DFT results

OFR2 gives Sc6InGa in P4/mmm a density of states within about 0.4 eV of the Fermi level of 1.399 states/eV per atom.

r²SCAN+rVV10 predicts that a neutral O vacancy (3-fold site) in Ca2FeIrO6 in C2/m (40-atom cell) (remark: not the ground state; doubtful) has a density of states within about 0.4 eV of the Fermi level of 0.314 states/eV per atom, a spin polarisation near the Fermi level of -12.98 %, a net spin moment of the cell of 21.99 μB and a largest spin moment on one atom of 3.922 μB.

HSE03 gives Pt substituting for Au (site 2 of 2) in Au in C2/m (1 in 27) (remark: doubtful) a density of states within about 0.4 eV of the Fermi level of 0.208 states/eV per atom.

HSE06 hybrid DFT gives substitutional Ag on the Ir site in Ti6IrPd in #200 (substituted fraction x = 1/4) a density of states within about 0.4 eV of the Fermi level of 0.901 states/eV per atom.

AM05 predicts that substitutional Pb on the Ge site in tantalum digermanide (TaGe2) in #153 (substituted fraction x = 1/18) (remark: doubtful: the average over energy may be far from the value at the Fermi level itself, and can even change the other way) has a density of states within about 0.4 eV of the Fermi level of 0.327 states/eV per atom.

r²SCAN+SOC predicts that substitutional Nb on the Ti site in C15 TiCr2 (substituted fraction x = 1/8) has a density of states within about 0.4 eV of the Fermi level of 0.577 states/eV per atom.

HSE06 hybrid DFT predicts that substitutional O on the N site (site 3 of 4) in ordered Hf1.5Ti1.5CN2 in #99 (substituted fraction x = 1/16) has a density of states within about 0.4 eV of the Fermi level of 0.210 states/eV per atom.

DFT-LDA predicts that Fe6CSi2 in #189 has a density of states within about 0.4 eV of the Fermi level of 0.738 states/eV per atom, a spin polarisation near the Fermi level of -63.54 % and a largest spin moment on one atom of 2.243 μB.

HSE06 hybrid DFT predicts that Y2Co3AlGe4 in #115 has a density of states within about 0.4 eV of the Fermi level of 0.321 states/eV per atom, a spin polarisation near the Fermi level of -7.04 % and a largest spin moment on one atom of 1.694 μB.

DFT (PBEsol) predicts that substitutional Si on the P site in Ga3N2P in #44 (substituted fraction x = 1/5) has a density of states within about 0.4 eV of the Fermi level of 0.114 states/eV per atom.

r2SCAN meta-GGA gives a neutral Cu-on-Al antisite (site 1 of 3) in PtCuAl6 in P4/mmm (32-atom cell) a density of states within about 0.4 eV of the Fermi level of 0.353 states/eV per atom.

BEEF-vdW gives Ge2MnSe4 in #166 a density of states within about 0.4 eV of the Fermi level of 0.379 states/eV per atom, a spin polarisation near the Fermi level of 45.12 % and a largest spin moment on one atom of 3.485 μB.